Computed values

Task: estimate the ωB97M-V//ωB97X-D3(BJ) result for the gas-phase dissociation hfac⁻ → CF3C(O)CHCO + CF3⁻ (parent molecule: the neutral radical of the hexafluoroacetylacetonato ligand) (remark: not checked against measurements).
Answer: dissociation energy at 0 K 3.16 eV

Q: What does LDA on r²SCAN+rVV10 geometries give for a free-standing (112) film of 8 cation layers cut from tetragonal (P42/nmc) HfO2 (indexed on a 3.6 × 3.6 × 5.2 Å cell, in-plane lattice relaxed, with areas as cut, bare) (remark: not checked against measurements)?
A: The energy of the crystal that it was cut from relative to the bulk monoclinic (P21/c) phase is 114.6 meV per cation.

Task: estimate the ωB97M-V/C-PCM//B3LYP-D4 result for In–O bond cleavage in In(OH)F(H2O)-OIn(OH)2(H2O) (a cluster model of In2O3) by HF in aqueous solution (1 M etchant, 3 more waters treated explicitly, bond from the metal to the incoming group forms first) (remark: this method missed its lab check; the metal has fewer neighbors than in many solids, so may react far more easily than its film; the metal may hold too few waters; ωB97M-V's barriers on metals are below measured ones; forms with a further bridge, which can be much lower, were left out).
Answer: Gibbs energy barrier at 25 °C (largest rise from the reactants or any minimum reached first) 51.3 kJ/mol and log10 of the Eyring rate per bond in s⁻¹ (25 °C, 1 mol/L of etchant) 3.8

Task: estimate the rev-vdW-DF2 result for the reaction MoF* → Mo* + F* on Si-terminated tetragonal MoSi2(112) (remark: this method puts whole depositions too far uphill).
Answer: reaction energy (each species adsorbed separately) 0.08 eV

Q: What does LAK on r²SCAN geometries give for an O atom (bonded to 2 Ga and 1 Zn; 3.50 Å from the defect) at an O vacancy holding one H (charge +1; as H on metal; the missing O was bonded to 2 In, 1 Ga and 1 Zn; nearest metals Ga at 1.7 Å, In at 2.4 Å, Zn at 2.6 Å, In at 2.8 Å and Zn at 3.2 Å) in amorphous InGaZnO4 (remark: such values missed their lab check; a learned potential made the glass)?
A: The quadrupole coupling C_Q of ¹⁷O is 4.93 MHz.

Task: estimate the r²SCAN-D4//ωB97X-D3(BJ) result for the gas-phase dissociative ionization e⁻ + RhCp(CO)(PH3) → Rh(CO)(PH3) + Cp⁺ + 2 e⁻ (remark: not checked against measurements).
Answer: thermochemical threshold energy at 0 K 11.86 eV

Task: estimate the r²SCAN result for an O atom (bonded to 3 In and 1 Zn; 2.97 Å from the defect) at an O vacancy holding two H (charge +2; as one H on metal and a hydroxyl; the missing O was bonded to 1 In and 2 Ga; nearest metals Ga at 2.0 Å, In at 2.0 Å, Ga at 2.5 Å, Zn at 3.5 Å and Ga at 3.5 Å) in amorphous In-Ga-Zn-O (In:Ga:Zn = 2:3:1) (remark: not checked against measurements; a learned potential made the glass; without the cell's charged background, about 0.2 eV higher per unit of positive charge; with the core hole its sign may differ).
Answer: initial-state O 1s binding-energy shift (relative to its element's mean in the defect-free film) 0.65 eV and initial-state O 1s binding-energy shift (relative to the same atom without the defect) 0.09 eV

Q: What does DD-r²SCAN give for silicon-site niobium in α-quartz silica in P3221 (ground-state structure at each charge state q) (remark: not checked against measurements)?
A: The relaxation volume (charge -1, Fermi level at the valence band top) is 22.4 Å³ and the relaxation volume (charge -1, Fermi level at the conduction band bottom) is 1.7 Å³.

Task: estimate the scalar-relativistic PBE0 result for the chlorine–antimony neutral-atom pair in isolation (CM-frame energies, classical scattering off the repulsive wall of the lowest electronic state found) (remark: not checked against measurements).
Answer: momentum-transfer cross section (at 100 eV) 4.48 Å², momentum-transfer cross section (at 300 eV) 2.65 Å², momentum-transfer cross section (at 1000 eV) 1.36 Å² and momentum-transfer cross section (at 3000 eV) 0.660 Å²

Task: estimate the r²SCAN result for iridium in Fm-3m (tensile loading in the [221] direction, uniaxial stress state).
Answer: distance between the Ir-Ir neighbours that the load stretches most (at 0% tensile strain) 2.718 Å, distance between the Ir-Ir neighbours that the load stretches most (at 1% tensile strain) 2.742 Å, distance between the Ir-Ir neighbours that the load stretches most (at 2.5% tensile strain) 2.779 Å and distance between the Ir-Ir neighbours that the load stretches most (at 5% tensile strain) 2.844 Å

Task: estimate the HSE06 on r²SCAN geometries result for an O atom (bonded to 3 In; 3.11 Å from the defect) at an O vacancy holding one H (charge -1; as H on metal; the missing O was bonded to 2 In and 1 Ga; nearest metals In at 1.8 Å, In at 2.1 Å, Ga at 2.1 Å, In at 3.7 Å and Ga at 3.7 Å) in amorphous In-Ga mixed oxide with a molar In-to-Ga ratio of 1:1 (remark: such values missed their lab check; a learned potential made the glass; metals trap two of the electrons, and in HSE06 such forms are almost never as stable as charge +1).
Answer: quadrupole coupling C_Q of ¹⁷O 5.85 MHz

Q: What does r²SCAN on r²SCAN+rVV10 geometries give for S-site-doped 2H-WS2 (P63/mmc) with an atomic ratio P/(S + P) of 2.08% (7.7×10²⁰ cm⁻³) (layered bulk, periodic dopants (q = 0), undoped r2SCAN+rVV10 cell, w/o SOC) (remark: the same calculation in HSE06 missed its lab check)?
A: The optical effective mass (undoped host with as many holes in rigid bands) is 0.791 m_e and the unscreened plasma energy (undoped host with as many holes in rigid bands) is 1.16 eV.

Q: What does harmonic transition-state theory on r²SCAN+rVV10//rev-vdW-DF2 give for the reaction Al(CH3CH(CH2)CH3)2* + RhCl(PF3)2* → Al(CH3CH(CH2)CH3)2Cl* + Rh(PF3)2* on Al/Rh-terminated RhAl(110) (remark: the same calculation in rev-vdW-DF2 missed its lab check on barriers; no saddle, as the path falls straight to the products)?
A: The log10 of the forward rate constant in s⁻¹ (200 °C, per site at unit coverages) is 10.5, the log10 of the forward rate constant in s⁻¹ (300 °C, per site at unit coverages) is 11.0 and the log10 of the forward rate constant in s⁻¹ (400 °C, per site at unit coverages) is 11.3.

Q: What does HISS give for a substitutional tungsten dopant in c-silicon (total magnetization (μB): 2 for q = 0, 1 for q = -1) (remark: this method missed its lab check)?
A: The transition level above valence band (0/-1) is 1.42 eV and the transition level below conduction band (0/-1) is 0.00 eV.

Task: estimate the optB88-vdW//rev-vdW-DF2 result for SiI4 adsorbed on Ru/Si-terminated CsCl-type RuSi(110) (remark: the same calculation in rev-vdW-DF2 missed its lab check on binding energies; a pose with a barely broken bond is lower; some starts fell apart, so it may be short-lived).
Answer: harmonic free energy of adsorption at 10 Pa (200 °C) -0.04 eV, harmonic free energy of adsorption at 10 Pa (300 °C) 0.22 eV and harmonic free energy of adsorption at 10 Pa (400 °C) 0.47 eV

Task: estimate the DD-r²SCAN result for gallium-site tungsten in zinc-blende gallium phosphide in F-43m (ground-state structure at each charge state q) (remark: not checked against measurements).
Answer: relaxation volume (charge 0) 2.6 Å³, slope of the formation energy with tensile biaxial strain in the (001) plane (charge 0, minimum over orientations) -26 meV/%, slope of the formation energy with tensile biaxial strain in the (001) plane (charge 0, maximum over orientations) 2 meV/%, slope of the formation energy with tensile strain under uniaxial stress along [110] (charge 0, minimum over orientations) -13 meV/% and slope of the formation energy with tensile strain under uniaxial stress along [110] (charge 0, maximum over orientations) 1 meV/%

Task: estimate the ωB97M-V//ωB97X-D3(BJ) result for gaseous CoMe(CO) (name: carbonyl(methyl)cobalt).
Answer: ground-state spin multiplicity 3

Task: estimate the r²SCAN+rVV10 result for polar orthorhombic (Pca21) ZrO2 with Ca on 3.12% of the cation sites and compensating vacancies on 1.56% of the O sites ((111) film, in-plane biaxial strain +3%, a single quasi-random Zr31CaO63 configuration) (remark: not checked against measurements).
Answer: mean static permittivity (at fixed strain) 32.0, static permittivity normal to the film (at fixed strain) 32.5, mean optical permittivity 4.96, static permittivity along the long axis a (at fixed strain) 22.6, static permittivity along b (at fixed strain) 33.0 and static permittivity along the polar axis c (at fixed strain) 40.2

Q: What does ωB97X-D3(BJ) give for gaseous TiCl4(PMe3) (name: tetrachloro(trimethylphosphine)titanium)?
A: The Hirshfeld charge on the Ti atom is 0.33 e, the least positive Hirshfeld charge on one Cl atom is -0.19 e, the most positive Hirshfeld charge on one Cl atom is -0.15 e and the Hirshfeld charge on the trimethylphosphine ligand is 0.30 e.

Q: What does scalar-relativistic MP2 give for an isolated pair of neutral Ca and Sc atoms (lowest electronic state found, relative to the separate atoms) (remark: not checked against measurements)?
A: The interaction energy (2.6 Å apart) is 0.976 eV and the interaction energy (2.8 Å apart) is 0.906 eV.

Task: estimate the r²SCAN+rVV10 result for the band of the Ge-O stretch of OH bonded to Ge (2 modes per cell) at the reacting site after the step O-H* + SiMe3(NMe2) → O-SiMe3* + HNMe2 on (OH + H)/Ge(100)-(2×1) with one pair on every dimer and all pairs oriented alike along the row (1.3 nm² per periodic cell) (remark: the product may have lower forms).
Answer: harmonic wavenumber of the band's lowest mode 652 cm-1 and harmonic wavenumber of the band's highest mode 656 cm-1

Task: estimate the ωB97X-D3(BJ) result for gaseous RuCpMe⁺ (doublet, cation of: (cyclopentadienyl)(methyl)ruthenium).
Answer: shortest Ru-C distance (center to ligand) 1.984 Å, longest Ru-C distance (center to ligand) 2.310 Å and C-Ru-Cp angle 127 degrees

Task: estimate the GGA-PBEsol result for the fcc Au(111)/hcp Ru(0001) interface (bottom-to-top order, 13:16 surface-cell match, maximum strain 1.4%, 14° twist between close-packed rows of successive crystals) (remark: the same calculation in r2SCAN missed its lab check; an idealized interface).
Answer: work of adhesion (between the lower Au and the upper Ru) 2.96 J/m²

Task: estimate the r²SCAN result for an H atom (neighbours Ga at 1.72 Å (which has 4 O), Ga at 1.82 Å (4 O); nearest O at 2.31 and 2.41 Å) at an O vacancy holding one H (charge +1; as H on metal; the missing O was bonded to 4 Ga; nearest metals Ga at 1.8 Å, Ga at 2.0 Å, Ga at 2.2 Å, Ga at 2.2 Å and Ga at 3.3 Å) in amorphous In-Ga mixed oxide with a molar In-to-Ga ratio of 1:2 (remark: such values missed their lab check, which had only other elements; a learned potential made the glass).
Answer: quadrupole coupling C_Q of ²H -0.040 MHz and field-gradient asymmetry η 0.61

Task: estimate the CCSD(T)//ωB97X-D3(BJ) result for the gas-phase dissociative electron attachment e⁻ + GaMeBr2 → GaMeBr⁻ + Br (remark: not checked against measurements).
Answer: thermochemical threshold energy at 0 K 1.76 eV

Q: What does a mean-field microkinetic model on optB88-vdW//rev-vdW-DF2 (worse than guessing on published processes) give for thermal ALD of NiSi2 on Si-terminated NiSi2(111) using NiCp2 followed by Si2H6 (doses: 10 Pa for 2 s then 100 Pa for 10 s, with 5 s purges) (remark: this model missed its lab check; growth from the precursor alone may be false; the model has no sink for the precursor's carbon, so any that stays limits growth; self-limited growth, off the film's composition)?
A: The net Ni growth per cycle (100 °C) is 6.6 atoms/nm² and the net Si growth per cycle (100 °C) is 6.6 atoms/nm².

Q: What does PBE0-D3(BJ)//ωB97X-D3(BJ) give for the prereaction complex for the ligand exchange PtF6(g) + Si2H6(g) → PtHF5(g) + SiH3SiH2F(g) (triplet spin state) (remark: not checked against measurements; strong spin-orbit coupling is left out)?
A: The enthalpy at 298 K relative to the separated reactants is -220.1 kJ/mol.

Q: What does PBE0-D3(BJ)//ωB97X-D3(BJ) give for the electron-impact fragmentation of TaH2F gas into the cation TaHF⁺ and the atomic anion H⁻ (remark: not checked against measurements)?
A: The thermochemical threshold energy at 0 K is 10.22 eV.

Q: What does harmonic transition-state theory on RPBE//rev-vdW-DF2 give for the elementary step CHCHCCHO* + * → CHCHCCH* + O* on Cu(111)?
A: The log10 of the forward rate constant in s⁻¹ (200 °C) is -8.8, the log10 of the forward rate constant in s⁻¹ (300 °C) is -5.0, the log10 of the forward rate constant in s⁻¹ (400 °C) is -2.3 and the log10 of the backward rate constant in s⁻¹ (300 °C, per site at unit coverages) is 4.4.

Task: estimate the RPBE//r²SCAN+rVV10 result for the etch step *MoF2 + *F → MoF3(g) (the Mo is an adatom, and takes F from the terrace) on Mo(110) with 3.6 F per nm² on its terrace (1.12 nm² cell) (remark: not checked against measurements; the open-shell product is less sure).
Answer: overall barrier (largest rise from any state to a later one, desorption included) 3.38 eV

Task: estimate the ωB97M-V//r²SCAN+rVV10 result for the reaction PH3 → PH2* + H* (opening one of the surface's Si-Ge bonds) on Si0.5Ge0.5(100)(2×1) at 1 ML H coverage (one H on each dimer atom) (in-plane cell area 1.22 nm²) (remark: r2SCAN+rVV10 missed its lab check on barriers; one random arrangement of the alloy).
Answer: activation barrier (from the adsorbed state) 1.89 eV and transition-state energy (relative to the separated reactants) 1.58 eV

Q: What does rev-vdW-DF2 give for the reaction between adsorbed cyclo[C(CH(CH3)2)CHCHC(CH2)CHCH] and adsorbed O that yields adsorbed cyclo[C(C(CH3)2)CHCHC(CH2)CHCH] and OH on Ru(0001)?
A: The C-H distance in the transition state (breaking bond) is 1.55 Å, the H-O distance in the transition state (forming bond) is 1.08 Å, the magnitude of the transition state's imaginary frequency (rigid slab) is 587 cm-1, the net Bader charge on the adsorbate in the transition state is -1.05 e and the zero-point correction to the forward barrier is -0.13 eV.